Crystal & Space group & Theory & Elastic-constant Debye temperature T$_{D}$ [K] & experiment \\
\hline
ZnNi$_{2}$Ge & P4/mmm & DFT-PBEsol & 317.2 & - \\
Hf$_{2}$CS & R$\bar{3}$m & DFT-PBEsol & 416.0 & - \\
AgPdSrMg & R3m & DFT-PBEsol & 233.2 & - \\
ordered Cd$_{0.75}$Zn$_{0.25}$Te & R3m & DFT-PBEsol & 171.5 & - \\
CuNb & P4/mmm & DFT (LDA) & 356.6 & - \\
lanthanum(III) selenide & C2/m & DFT-PBEsol & 199.8 & La2Se3 (Th3P4 type, I-43d): Debye temperature = 240 K (calorimetric, from heat capacity at 70 K) \\
Ca2PtSe & R-3m & DFT-PBEsol & 244.6 & - \\
ordered Al$_{0.6}$In$_{0.4}$As & Imm2 & PET-MAD-S 1.6 (machine-learned potential) & 306.7 & - \\
ordered Ga$_{0.5}$Al$_{0.5}$Sb & P2/m & PET-OMAD-S (machine-learned potential) & 247.5 & - \\
Ga$_{3}$GeSe$_{2}$ & Immm & hybrid DFT (HSE06) & 309.7 & - \\
PtSbTe & Pmn2$_{1}$ & DFT-PBEsol & 196.0 & - \\
CdNa$_{2}$Te$_{2}$ & P3m1 & DFT-PBEsol & 162.6 & - \\
Ta2TiMoSi4 & Pmm2 & DFT-PBEsol & 346.4 & - \\
Ga$_{4}$N$_{3}$P & Cm & DFT (r2SCAN) & 550.0 & - \\
Cu2RhAl3 & Cmmm & DFT-PBEsol & 460.3 & - \\
In$_{2}$Na$_{2}$OSe$_{3}$ & C2 & DFT-PBEsol & 155.6 & - \\